DFT results

Within DFT-r2SCAN, amorphous SiO2/largely crystalline HfO2 with a layer of Ga-In oxide containing 50% Ga and 50% In at a coverage of 10.9×10¹⁴ cations/cm² (remark: a learned potential made the glass; this method failed its lab check) is found to have a threshold shift of -0.045 V, an added thickness of 3.326 Å and an energy per cation from its crystalline oxide of 0.282 eV.

Within DFT-r2SCAN, amorphous SiO2/largely crystalline HfO2 with an oxide layer of Dy, at 10.9×10¹⁴ cations/cm² (remark: a learned potential made the glass; this method failed its lab check) is found to have a threshold shift of -0.648 V, an added thickness of 3.798 Å and an energy per cation from its crystalline oxide of 0.009 eV.

a-SiO2/largely crystalline HfO2 with a layer of (Mo,Zr)Ox, Mo:Zr = 50:50 was studied in DFT-r2SCAN (remark: a learned potential made the glass), where its threshold shift equals -0.153 V, its added thickness equals 3.552 Å and its energy per cation from its crystalline oxide equals 0.061 eV.

a-SiO2/largely crystalline HfO2 with a layer of (V,Sn)Ox, V:Sn = 75:25 was studied in DFT-r2SCAN (remark: a learned potential made the glass), where its threshold shift equals -0.144 V, its added thickness equals 3.389 Å and its energy per cation from its crystalline oxide equals 0.052 eV.

amorphous SiO2/largely crystalline HfO2 with an oxide layer of 75% U and 25% B was studied in DFT-r2SCAN (remark: a learned potential made the glass), where its threshold shift equals -0.336 V, its added thickness equals 3.641 Å and its energy per cation from its crystalline oxide equals 0.302 eV.

Within DFT-r2SCAN, a-SiO2/largely crystalline HfO2 with a layer of (Li,Ca)Ox, Li:Ca = 75:25 (remark: a learned potential made the glass) is found to have a threshold shift of -0.872 V, an added thickness of 1.217 Å and an energy per cation from its crystalline oxide of -0.686 eV.

Within DFT-r2SCAN, amorphous SiO2/largely crystalline HfO2 with an oxide layer of 75% Gd and 25% In (remark: a learned potential made the glass) is found to have a threshold shift of -0.324 V, an added thickness of 2.597 Å and an energy per cation from its crystalline oxide of -0.034 eV.

Within DFT-r2SCAN, amorphous SiO2/largely crystalline HfO2 with an oxide layer of 50% Ga and 50% Sc (remark: a learned potential made the glass) is found to have a threshold shift of -0.052 V, an added thickness of 2.084 Å and an energy per cation from its crystalline oxide of 0.263 eV.

Within DFT-r2SCAN, a-SiO2/largely crystalline HfO2 with a layer of (Ba,Pb)Ox, Ba:Pb = 75:25 (remark: a learned potential made the glass) is found to have a threshold shift of -1.368 V, an added thickness of 3.132 Å and an energy per cation from its crystalline oxide of -1.175 eV.

Within DFT-r2SCAN, amorphous SiO2/largely crystalline HfO2 with a layer of Eu oxide (remark: a learned potential made the glass) is found to have a threshold shift of -0.406 V, an added thickness of 2.740 Å and an energy per cation from its crystalline oxide of -0.156 eV.

Within DFT-r2SCAN, a-SiO2/largely crystalline HfO2 with a layer of (Ba,La)Ox, Ba:La = 75:25 (remark: a learned potential made the glass) is found to have a threshold shift of -1.266 V, an added thickness of 3.085 Å and an energy per cation from its crystalline oxide of -1.211 eV.

Within DFT-r2SCAN, a-SiO2/largely crystalline HfO2 with a layer of (Pb,Sm)Ox, Pb:Sm = 75:25 (remark: a learned potential made the glass) is found to have a threshold shift of -0.701 V, an added thickness of 3.064 Å and an energy per cation from its crystalline oxide of -0.388 eV.

a-SiO2/largely crystalline HfO2 with a layer of (P,La)Ox, P:La = 75:25 was studied in DFT-r2SCAN (remark: a learned potential made the glass), where its threshold shift equals -0.510 V, its added thickness equals 3.658 Å and its energy per cation from its crystalline oxide equals -0.978 eV.

a-SiO2/largely crystalline HfO2 with a layer of (Sr,Al)Ox, Sr:Al = 75:25 was studied in DFT-r2SCAN (remark: a learned potential made the glass), where its threshold shift equals -0.864 V, its added thickness equals 2.360 Å and its energy per cation from its crystalline oxide equals -0.850 eV.

a-SiO2/largely crystalline HfO2 with a layer of (Pa,Nb)Ox, Pa:Nb = 75:25 was studied in DFT-r2SCAN (remark: a learned potential made the glass), where its threshold shift equals -0.155 V, its added thickness equals 3.311 Å and its energy per cation from its crystalline oxide equals 0.109 eV.

Within DFT-r2SCAN, a-SiO2/largely crystalline HfO2 with a dipole layer of Y oxide dosed at 3.6×10¹⁴ cations cm⁻² (remark: a learned potential made the glass; this method failed its lab check) is found to have a threshold shift of -0.165 V, an added thickness of 1.302 Å and an energy per cation from its crystalline oxide of -0.078 eV.